| crystal | case | method | remark | vertical displacement of SiF2 at 235.35 fs [Å] | vertical displacement of SiF2 at 295.35 fs [Å] | vertical displacement of SiF2 at 361.56 fs [Å] |
|---|---|---|---|---|---|---|
| α-quartz SiO2(0001) with 9.7 F per nm² | recoil ejection of SiF2 from the surface, 17.83 eV of recoil energy imparted along the outward normal to the entire SiF2 moiety, attached via 2 Si–O bonds with its Si lying 1.29 Å beneath the topmost atom, 1.44 nm² simulation cell, 0 K, single run | r²SCAN molecular dynamics | may be off, as the trajectory didn't conserve energy well | 3.50 | 4.00 | 4.52 |